Simulation summary

- rhombohedral PbZrO3 (space group R-3, no. 148): DD-RSH-CAM calculated band gap 4.51 eV
- tetragonal V5W2 (space group I4/mmm, no. 139): r²SCAN volume 14.1 Å³/atom
- TiW2S8 (space group P-3m1): PBE0 calculated band gap 1.39 eV
- trigonal Ti2Pt3S3Se7 (space group P3m1, no. 156), at 3 gigapascals: r2SCAN+D3(BJ) volume 19.5 Å³/atom